{"compound": "bare NiAl(110) surface", "system": "surface Ni atom (bonded to 6 Al and 4 Ni, and to Si of the adsorbate; 0.1 Å below the adsorbate-free surface's top heavy atom; one of 2 alike) beside intact adsorbed SiF2, at a coverage of 1.08/nm²", "method": "r2SCAN ΔSCF on r2SCAN+rVV10 geometries", "remark": "its lab check passed, but had no case like this", "core-level Ni 2p3/2 binding energy (from the Fermi level, calibrated to one measured line) [eV]": 853.20, "core-level Ni 2p3/2 binding-energy shift (relative to the substrate's own line) [eV]": 0.32, "initial-state part of the Ni 2p3/2 shift (relative to the substrate's own line) [eV]": 0.30, "final-state (screening) part of the Ni 2p3/2 shift (relative to the substrate's own line) [eV]": 0.02}
{"compound": "gas-phase dissociative ionization e⁻ + Ir(iPr-amd)(CO)2 → Ir(iPr-amd)(CO) + CO⁺ + 2 e⁻", "system": "iPr-amd: N,N'-diisopropylacetamidinato", "method": "B2GP-PLYP-D3(BJ)//ωB97X-D3(BJ)", "remark": "not checked against measurements", "thermochemical threshold energy at 0 K [eV]": 17.05}
{"compound": "wurtzite AlN with In on 12.5% of the cation sites and Gd on 12.5% of the cation sites", "system": "stress-free, one quasi-random Al36In6Gd6N48 cell", "method": "DFT (LDA)", "remark": "the same calculation in r2SCAN+rVV10 missed its lab check", "optical permittivity perpendicular to c": 5.35, "optical permittivity along c": 5.54}
{"compound": "indium zinc oxide (amorphous, 1 In per 1 Zn)", "system": "Zn atom (with a share of the trapped electrons; neighbours O at 2.01, 2.03 and 2.04 Å; nearest metal Zn at 2.71 Å; 4.76 Å from the defect) at interstitial H (charge -1; as a hydroxyl; nearest metals In at 2.6 Å, In at 2.7 Å, In at 2.7 Å, Zn at 2.9 Å and Zn at 3.1 Å)", "method": "DFT (r2SCAN)", "remark": "such values missed their lab check; a learned potential made the glass; metals trap two of the electrons, and in HSE06 such forms are almost never as stable as charge +1; includes a lasting rearrangement of the glass", "quadrupole coupling C_Q of ⁶⁷Zn [MHz]": -8.4, "field-gradient asymmetry η": 0.67}
{"compound": "a free-standing (-111) film of 2 cation layers cut from monoclinic (P21/c) ZrO2", "system": "bare", "method": "r2SCAN+rVV10", "remark": "not checked against measurements; the k-mesh can miss a band edge", "ionisation energy (mean of both faces) [eV]": 6.78, "electron affinity (mean of both faces) [eV]": 2.61, "calculated band gap (counting any surface states) [eV]": 4.2}
{"compound": "N_Co in CoSi(100) (Co/Si-terminated, site depth 0.1 Å)", "system": "relaxed N position: off-site", "method": "r2SCAN+rVV10 on rescaled rev-vdW-DF2 geometries", "remark": "the same calculation in rev-vdW-DF2 missed its lab check on pure metals; the slab may have a lower magnetic state; the clean slab may be magnetic", "substitution energy (N taken from gaseous NH3 minus 3/2 H2, Co returned to ferromagnetic solid Co) [eV]": 0.93}
{"compound": "amorphous InGaZnO4", "system": "O atom (neighbours Ga at 1.88 Å (which has 4 O), Zn at 2.02 Å (3 O), Zn at 2.06 Å (5 O), In at 2.34 Å (3 O); 2.62 Å from the defect) at an O vacancy (charge 0; the missing O was bonded to 1 In, 1 Ga and 1 Zn; nearest metals In at 1.6 Å, Ga at 1.6 Å, Zn at 2.7 Å, Zn at 3.1 Å and Ga at 3.4 Å)", "method": "DFT (r2SCAN)", "remark": "such values missed their lab check; a learned potential made the glass", "quadrupole coupling C_Q of ¹⁷O [MHz]": -2.07, "field-gradient asymmetry η": 0.56}
{"compound": "aqueous conversion of [Ta(SO4)(OH)3(H2O)2] (distorted octahedral, singlet, ligand bound by 1 sulfuryl O) to [Ta(SO4)(OH)3(H2O)] (octahedral, singlet, ligand bound by 2 sulfuryl O)", "system": "balanced by liquid water; ligand, in any protonation state: sulfate", "method": "r2SCAN-D4/SMD//B3LYP-D4 with no outer waters", "remark": "not checked against measurements", "standard Gibbs energy change at 25 °C [kJ/mol]": 10.2}
{"compound": "reaction Mo(CH2CHCH2)Cp(CO)2* → Mo(cyclo[CCHCHCHCH])(CH2CHCH2)(CO)2* + H* on Mo(110) precovered with 4.6 H per nm²", "system": "slab cell with a surface area of 1.75 nm²", "method": "harmonic transition-state theory on RPBE//rev-vdW-DF2", "remark": "the barrier may be far too high, as the path may not begin at the reactant's lowest pose; may be too fast, as any rise to the separated fragments isn't counted", "log10 of the reaction probability per collision from the gas (300 °C, if the layer doesn't block it)": 0.0}
{"compound": "reaction Ni(OAc)(g) + e⁻ → Ni⁺(g) + OAc⁻(g) + e⁻", "method": "CCSD(T)//ωB97X-D3(BJ)", "remark": "not checked against measurements", "thermochemical threshold energy at 0 K [eV]": 8.62}
{"compound": "filled skutterudite Fe4LaP12", "system": "at the r2SCAN equilibrium geometry", "method": "hybrid DFT (HSE06)", "ballistic conductance per area (across the (001) plane) [×10¹⁵ S/m²]": 0.160, "ballistic conductance per area (across the (110) plane) [×10¹⁵ S/m²]": 0.170, "ballistic conductance per area (across the (111) plane) [×10¹⁵ S/m²]": 0.178}
{"compound": "Ti(OiPr)4 adsorbed on bare AlN(10-10)", "system": "molecular adsorption, coverage 0.59 nm⁻²", "method": "r2SCAN+rVV10", "shortest bond from adsorbate Ti to surface N [Å]": 1.96, "shortest bond from adsorbate O to surface Al [Å]": 1.79, "largest change in Ti-O bond length on adsorption [Å]": 0.302, "largest change in C-O bond length on adsorption [Å]": 0.048, "largest change in C-H bond length on adsorption [Å]": 0.015}
{"compound": "cubic TiSrO3", "space_group": "#221", "system": "point defect Mg_{Ti}", "method": "DD-RSH-CAM", "remark": "a further charge may be stable", "highest stable charge [e]": 0.00, "lowest stable charge [e]": -2}
{"compound": "reaction SiCl* → Cl* + Si* on Si/Ti-terminated Ti5Si3(0001)", "method": "RPBE//rev-vdW-DF2", "remark": "the program warned about an electronic state; its magnetic state may differ from rev-vdW-DF2's; the barrier may be too low, as DFT didn't follow the whole path", "activation barrier from the adsorbed reactant [eV]": 0.06}
{"compound": "ZnSe", "space_group": "#216", "system": "CTB on (111), ortho-twin, ε_⊥ = −3%, work term at constant σ_⊥ included", "method": "LDA on r2SCAN geometries", "remark": "not checked against measurements", "fault energy [mJ/m²]": 16.0}
{"compound": "a (111) superlattice of perovskite SrTiO3 and LaScO3", "system": "3 and 1 cation planes in turn, stress-free, space group P1, pseudocubic axes a ≤ b ≤ c", "method": "DFT (LDA)", "remark": "not checked against measurements; the cell is polar, so this may be a frozen ferroelectric's response; omits the quantum motion that keeps real SrTiO3 non-polar", "ionic polarization from formal charges [μC/cm²]": 6.3}
{"compound": "Ni2Si", "space_group": "Pnma", "method": "r2SCAN with spin–orbit coupling", "remark": "not checked against measurements", "ballistic conductance per area (across the (111) plane) [×10¹⁵ S/m²]": 0.660, "ballistic conductance per area (mean over all planes) [×10¹⁵ S/m²]": 0.648}
{"compound": "In-Ga-Zn oxide (amorphous, 4:2:3 metal atomic ratio)", "system": "H atom (of a hydroxyl; nearest O at 0.994 and 1.71 Å; its O has Zn at 2.09 Å (which has 5 O), In at 2.18 Å (6 O), In at 2.34 Å (6 O)) at interstitial H (charge +1; as a hydroxyl; nearest metals Zn at 2.3 Å, In at 2.6 Å, In at 2.6 Å, Zn at 2.6 Å and In at 3.0 Å)", "method": "LAK on r2SCAN geometries", "remark": "such values missed their lab check, which had only other elements; a learned potential made the glass; the structure isn't a minimum in HSE06; includes a lasting rearrangement of the glass", "quadrupole coupling C_Q of ²H [MHz]": 0.206, "field-gradient asymmetry η": 0.06}
{"compound": "reaction Ta((CH3)3CN)(N(CH3)2)2(NH3)* → Ta((CH3)3CN)(N(CH3)2)2(NH2)* + H* on N-terminated ε-TaN(10-11)", "method": "harmonic transition-state theory on optB88-vdW//rev-vdW-DF2", "remark": "the same calculation in rev-vdW-DF2 missed its lab check on barriers", "log10 of the forward rate constant in s⁻¹ (200 °C)": 5.3, "log10 of the forward rate constant in s⁻¹ (300 °C)": 6.6, "log10 of the forward rate constant in s⁻¹ (400 °C)": 7.5, "log10 of the backward rate constant in s⁻¹ (300 °C, per site at unit coverages)": -1.8}
{"compound": "Ta3 cluster adsorbed on graphene", "system": "most stable three-dimensional or standing geometry", "method": "r2SCAN+rVV10", "shortest Ta-Ta distance within the cluster [Å]": 2.38, "shortest distance to a surface C atom [Å]": 2.42, "net Bader charge on the cluster [e]": 1.27, "net Hirshfeld spin moment on the cluster [μB]": 1.2, "adhesion energy against the free cluster frozen in this shape (positive if bound) [eV]": 2.36}
{"compound": "[1-100] symmetric tilt grain boundary with (11-21) boundary plane in hcp Os", "method": "DFT-PBEsol", "remark": "not checked against measurements", "work of separation [J/m²]": 7.61}
{"compound": "amorphous Ga2O3", "system": "Ga atom (with a share of the trapped electrons; neighbours O at 1.89, 1.95 and 1.96 Å; nearest metal Ga at 2.42 Å; 3.6 Å from the defect) at interstitial H (charge -1; as a hydroxyl; nearest metals Ga at 2.6 Å, Ga at 2.6 Å, Ga at 2.8 Å, Ga at 2.9 Å and Ga at 3.1 Å)", "method": "HSE06 ΔSCF on r2SCAN geometries", "remark": "not checked against measurements; a learned potential made the glass; metals trap two of the electrons, and in HSE06 such forms are almost never as stable as charge +1; includes a lasting rearrangement of the glass; without the cell's charged background, about 0.2 eV higher per unit of positive charge", "core-level Ga 2p binding-energy shift (relative to its element's mean in the defect-free film) [eV]": -0.91}
{"compound": "the reaction SiH3OC(CH3)(CHC(CH3)(O))* → SiH2OC(CH3)(CHC(CH3)(O))* + H* on Ir(111)", "method": "harmonic transition-state theory on optB88-vdW//rev-vdW-DF2", "remark": "the same calculation in rev-vdW-DF2 missed its lab check on barriers; a pose with a barely broken bond is lower; the barrier may be far too high, as the path may not begin at the reactant's lowest pose; it probably has a faster way to split; no saddle was found on the path; further bonds break past the saddle", "log10 of the backward rate constant in s⁻¹ (300 °C, per site at unit coverages)": -4.6}
{"compound": "Si–O bond-breaking reaction of Si(SiH3)3-OH (a cluster representing silicon) with HF in water", "system": "plus 3 explicit H2O, etchant conc. 1 M, proceeding associatively", "method": "DLPNO-CCSD(T)/CBS//B3LYP-D4 plus ωB97M-V/SMD solvation", "remark": "this method missed its lab check; the change with temperature is unreliable", "log10 of the Eyring rate per bond in s⁻¹ (80 °C, 1 mol/L of etchant)": -1.4}